First-principles data

Within PBE, Co3Ge2 (P-6m2, No. 187) is found to have a density of states within about 0.2 eV of the Fermi energy of 0.846 states/eV per atom, a spin polarization ratio near the Fermi energy of -25.87 % and a highest spin moment of any atom of 0.826 μB. SrGaSi2 (P4/mmm, No. 123) (at 0.5 GPa) was studied in MS2, where its density of states within about 0.2 eV of the Fermi energy equals 0.523 states/eV per atom. Ru3Rh2 (C2/m, No. 12) was studied in PBE, where its density of states within about 0.2 eV of the Fermi energy equals 1.042 states/eV per atom. InGaO2 (P-6m2) was studied in r²SCAN (remark: doubtful), where its density of states within about 0.2 eV of the Fermi energy equals 0.065 states/eV per atom. Within AM05, Fe4S2TeSe (P-6m2, No. 187) is found to have a density of states within about 0.2 eV of the Fermi energy of 0.994 states/eV per atom. Within r²SCAN, Mn3Co3Pt2 (P4mm) (-1% biaxial strain in the (001) plane) (remark: not the ground state) is found to have a density of states within about 0.2 eV of the Fermi energy of 0.521 states/eV per atom, a spin polarization ratio near the Fermi energy of -37.21 %, a highest spin moment of any atom of 3.876 μB and a mean in-plane normal stress in the tension-positive convention of -0.960 GPa. β-brass (ZnCu) was studied in PBE, where its density of states within about 0.2 eV of the Fermi energy equals 0.244 states/eV per atom and its Fermi-surface average of vF equals 12.91 10⁵ m/s. Within PBEsol, Si5C4Sn (R3m, No. 160) (at 5 GPa) is found to have a density of states within about 0.2 eV of the Fermi energy of 0.245 states/eV per atom.